With rev-vdW-DF2, we obtain for Mo(CH2CHCH2)2* on Mo(110) a shortest molybdenum-molybdenum bond from adsorbate to surface of 2.42 Å, a smallest bond length between C of the adsorbate and Mo of the surface of 2.12 Å, a length of the Mo–C bond in the adsorbed state of 2.42 Å and a longest intra-adsorbate C-C bond length of 1.50 Å.